Task: estimate the strained cells' levels (r²SCAN, without spin-orbit coupling) result for tetragonal Ca2Sr2Sb2O (I4/mmm, #139).
Answer: deformation potential constant for holes 3.1 eV

Task: estimate the strained cells' levels (r²SCAN, without spin-orbit coupling) result for wurtzite-stannite HgCu2GeS4 (Pmn2_1, #31) (temperature: 300, bands: hse06, carriers: holes, doping: 19).
Answer: deformation potential constant for holes 2.1 eV

Q: What does strained cells' levels (r²SCAN, without spin-orbit coupling) give for monoclinic CdCu2SiTe2S2 (C2, #5)?
A: The deformation potential constant for holes is 1.8 eV.

Q: What does strained cells' levels (r²SCAN, without spin-orbit coupling) give for triclinic SnCsSe3 (P-1, #2)?
A: The deformation potential constant for holes is 0.7 eV.